{"compound": "SiO₂/4H-SiC(11-20) interface", "system": "Si atom (bonded to 1 H at 1.46 Å, 2 O at 1.63 to 1.64 Å and 1 C at 1.88 Å; 1.7 Å from the defect's centre; 0.7 Å into the amorphous SiO2 from the interface) at an O vacancy (charge +2; 1.7 Å into the amorphous SiO2 from the interface) in a stack", "method": "HSE06 ΔSCF", "remark": "atoms' shifts narrowly missed their lab check; one small model of the interface; a bond of the stack has broken; the frozen core made Si's shifts 12% too large in test molecules; includes this model's interface dipole", "Si 2p XPS peak shift toward higher binding energy relative to the mean line inside defect-free 4H-SiC [eV]": 2.21}